LAK gives Al7BSb8 [Imm2] (remark: doubtful: it includes the strain energy of another functional's geometry) a mixing energy relative to AlSb and BSb in the P42/mnm structure of 66.35 meV/atom.